Calculated properties

formula, space group, system, theory, remark, result
SrMg₃TiN₄, I4₁/a, Mg_Sr defect, r2SCAN with HSE06 band edges, -, (0/+) level relative to the valence band maximum 0.28 eV; (0/+) level's depth below the conduction band minimum 3.32 eV; (-/0) level relative to the valence band maximum 3.31 eV; (-/0) level's depth below the conduction band minimum 0.28 eV
La₄Al₂O₉, P2₁/c, "F_O defect, Wyckoff site 4e at 0.43, 0, 0.11, growth conditions giving the lowest defect formation energy", r2SCAN with HSE06 band edges, further charges may be stable, formation energy at the VBM for charge state +1 -4.01 eV